Computed values

With harmonic transition-state theory on rev-vdW-DF2, we obtain for the dissociation of adsorbed AlH$_{3}$(N(CH$_{3}$)$_{3}$) into adsorbed AlH$_{3}$ and adsorbed N(CH$_{3}$)$_{3}$ on Rh(111) (remark: this method missed its lab check on barriers; it probably has a faster way to split) a lg(k$_{fwd}$/s⁻¹) at 200 °C of -1.6, a lg(k$_{fwd}$/s⁻¹) at 300 °C of 1.0, a lg(k$_{fwd}$/s⁻¹) at 400 °C of 2.9, a log10 of the reverse reaction rate per site in s⁻¹ at unit coverages and 300 °C of 3.7 and a reactive sticking coefficient at 300 °C (log10) of 0.0.